Calculations on monoclinic MgZnPbSnS4 (P2/m, no. 10) with DFT (LDA) (remark: doubtful: it includes the strain energy of another functional's geometry) yield a ΔE_f of -0.74 eV/atom.
Calculations on monoclinic Zn8Sn3GeO16 (Cm, no. 8) with DFT-r2SCAN yield a ΔE_f of -1.61 eV/atom.
With DFT (LDA), we obtain for VNi (Pm-3m) (remark: doubtful) a ΔE_f of 0.03 eV/atom.
Calculations on Sb2Te2O7 (C2/m) with r²SCAN+rVV10 yield a ΔE_f of -1.19 eV/atom.
With rev-vdW-DF2, we obtain for trigonal Ba3Bi2 (P-3m1, no. 164) a ΔE_f of -0.95 eV/atom.
Calculations on Zr4TaAl (Amm2) with PET-MAD-S 1.6 (machine-learned potential) yield a ΔE_f of -0.11 eV/atom.
With MACE-MPA-0 (machine-learned potential), we obtain for monoclinic CdHgSeTe (Pm, no. 6) a ΔE_f of -0.37 eV/atom.
With AM05, we obtain for hexagonal Ti2In (P63/mmc, no. 194) a ΔE_f of -0.16 eV/atom.
Calculations on orthorhombic Mg2Co3In (Cmmm, no. 65) with optB88-vdW (remark: doubtful: it includes the strain energy of another functional's geometry) yield a ΔE_f of 0.11 eV/atom.
With DFT-r2SCAN, we obtain for tetragonal BaScF5 (P4/mmm, no. 123) a ΔE_f of -4.18 eV/atom.
Calculations on orthorhombic MgYNO (Pmc21, no. 26) with DFT-PBEsol yield a ΔE_f of -2.18 eV/atom.
With DFT-PBEsol, we obtain for tetragonal SrCuAlSi2 (I-4m2, no. 119) a ΔE_f of -0.37 eV/atom.
Calculations on trigonal GaAl5N3P3 (P3m1, no. 156) with DFT-r2SCAN yield a ΔE_f of -0.82 eV/atom.
Calculations on tetragonal YCoSi (P4/nmm, no. 129) with mBEEF yield a ΔE_f of -0.73 eV/atom.
With DFT-HSE06, we obtain for orthorhombic ordered MgP0.5Sb1.5 (Cmc21, no. 36) a ΔE_f of -0.08 eV/atom.
With DFT-PBEsol, we obtain for ScCoC2 (Amm2) a ΔE_f of -0.41 eV/atom.
With GAM, we obtain for cubic RbGaH4 (F-43m, no. 216) a ΔE_f of -0.12 eV/atom.
Calculations on monoclinic SnPt3Te8 (C2/m, no. 12) with r²SCAN+D3(BJ) yield a ΔE_f of -0.35 eV/atom.
With DFT-PBEsol, we obtain for rhombohedral BaCa8As6 (R-3, no. 148) a ΔE_f of -1.14 eV/atom.
Calculations on orthorhombic LaYIn2S6 (Pmn21, no. 31) with DFT-r2SCAN yield a ΔE_f of -1.61 eV/atom.
With DFT-HSE06, we obtain for cubic Ra2ZnTeO6 (Fm-3m, no. 225) a ΔE_f of -1.92 eV/atom.
With DFT-r2SCAN, we obtain for monoclinic BaPd2Sn2 (C2/m, no. 12) a ΔE_f of -0.75 eV/atom.
Calculations on rhombohedral In3Ga2Al2P7 (R3m, no. 160) with rVV10 (remark: doubtful: it includes the strain energy of another functional's geometry) yield a ΔE_f of -0.36 eV/atom.
With N12, we obtain for trigonal ordered W0.25Mo0.75N (P-3m1, no. 164) a ΔE_f of -0.30 eV/atom.